Computed values

HSE06 gives Cr2PtB2 [Immm] (remark: not the ground state; doubtful) a calculated Eg of 0.00 eV.
PBEsol gives Co4NiCu5 [P3m1] an enthalpy of formation of 0.08 eV atom⁻¹.
HSE06 predicts that YSiO [R-3m] (remark: doubtful: it includes the strain energy of another functional's geometry) has an enthalpy of formation of -2.33 eV atom⁻¹.
DSH predicts that HAlTeO5 [C2/c] has a calculated Eg of 5.61 eV.
HSE06 gives VNi2Ga [P4/mmm] an average DOS within approximately ±0.2 eV of the Fermi level of 0.553 states/eV per atom and a mean Fermi speed of 5.299 10⁵ m/s.
PBEsol predicts that MgMnCu4Zn2 [P4/mmm] (biaxial ε∥ = +3%, (100) plane) has an average DOS within approximately ±0.4 eV of the Fermi level of 0.369 states/eV per atom, a max. atomic spin moment ms of 3.465 μ_B, a strain-induced change in total energy of 13.27 meV per atom and a mean in-plane stress σ∥ (positive = tensile) of 5.341 GPa.
PBEsol gives Y2BiS2 [I4/mmm] (remark: doubtful: the cell is unstable against strain in DFT) an elastic constant C11 of 41.27 GPa, an elastic constant C12 of 57.48 GPa, an elastic constant C13 of 26.50 GPa, an elastic constant C33 of 57.29 GPa and an elastic constant C44 of -4.94 GPa.
PBEsol gives Cd2Sc3AlO8 [R-3m] (keeping the Zn2Sc3AlO8 lattice) a calculated Eg of 2.93 eV.